- PtNi3Si2 [P-6m2]: HSE06 density of states N(E) averaged over approximately E_F ± 0.2 eV 0.337 states/eV per atom
- Ta5Mn4Ni [P4/mmm], (001) in-plane biaxial strain of +3%: optB86b-vdW (remark: doubtful) density of states N(E) averaged over approximately E_F ± 0.2 eV 0.626 states/eV per atom
- Ag4TeO5 [I4]: r²SCAN density of states N(E) averaged over approximately E_F ± 0.2 eV 0.339 states/eV per atom
- CrFe4Rh [F-43m], (001) in-plane biaxial strain of +0.75%: PBEsol (remark: doubtful) density of states N(E) averaged over approximately E_F ± 0.2 eV 0.836 states/eV per atom, near-E_F spin polarization 17.21 %, maximum spin magnetic moment on a single atom 2.242 μB, MAE per atom (> 0 for easy axis) -0.010 meV per atom, uniaxial magnetocrystalline anisotropy constant K_u (positive for easy axis) -0.138 MJ/m³, orbital magnetic moment of the most magnetic element 0.009 μB